| compound | space group | case | theory | remark | result |
|---|---|---|---|---|---|
| Ta<sub>2</sub>W<sub>7</sub> | P-3m1 | - | PBEsol | - | electron-phonon resistivity at 300 K 5 micro-ohm cm |
| Cd<sub>4</sub>STe<sub>5</sub>Zn<sub>2</sub> | P3m1 | - | PET-OMat-S+D3(BJ) (machine-learned potential) | - | lowest zone-center optical phonon frequency (negative if imaginary) 18.23 1/cm |
| CdMgSe<sub>4</sub>Zn<sub>2</sub> | I-42m | - | DD-RSH-CAM | - | calculated minimum vertical band gap 2.934 eV |
| Ba<sub>4</sub>CuNaO<sub>6</sub> | C2/m | - | MACE-MPA-0 (machine-learned potential) | - | G<sub>H</sub> 31.78 GPa; Young's modulus E in the Hill approximation 82.40 GPa; maximum zone-centre vibrational frequency of the computational cell 536.6 1/cm; ν<sub>H</sub> 0.296; isotropic aggregate V<sub>P</sub> 4.457 km s⁻¹; transverse sound velocity v<sub>t</sub> of the polycrystalline aggregate 2.397 km s⁻¹ |
| SrCaHf2N4 | P4mm | - | r2SCAN+D3(BJ)-ATM | doubtful | CBM effective mass 0.35 m₀ |
| BiO<sub>6</sub>SbZn<sub>2</sub> | R-3 | - | HISS | - | elastic stiffness c13 118.1 GPa; elastic stiffness c33 184.2 GPa; elastic stiffness c44 61.33 GPa; ν<sub>H</sub> 0.336; isotropic aggregate V<sub>P</sub> 5.804 km s⁻¹; transverse sound velocity v<sub>t</sub> of the polycrystalline aggregate 2.886 km s⁻¹ |
| CuFSrTe | P4/nmm | under uniaxial strain of -2.4% in the [100] direction | LDA | - | atomic volume 19 A^3/atom |
| InPd<sub>2</sub>Zn | P4/mmm | - | LDA | - | lowest zone-center optical phonon frequency (negative if imaginary) 120.0 1/cm |
| P<sub>4</sub>W | C2/m | - | r2SCAN | - | formation energy per atom -0.2 eV atom⁻¹ |
| LaSc2Ga3 | P4/mmm | +1.6% biaxial strain in the (001) plane, other dimensions held | HSE06 | without LO-TO splitting | highest phonon wavenumber at q = 0 (without LO–TO splitting) 221 1/cm |
| GaAlPBi | P-4m2 | - | r2SCAN | - | elastic stiffness c44 43.84 GPa; ν<sub>H</sub> 0.254; isotropic aggregate V<sub>P</sub> 4.462 km s⁻¹; transverse sound velocity v<sub>t</sub> of the polycrystalline aggregate 2.562 km s⁻¹; elastic Debye temperature θ<sub>D</sub> 287.4 K |
| NaScSeTe | R3m | - | WC | - | calculated band-gap energy 0.6 eV |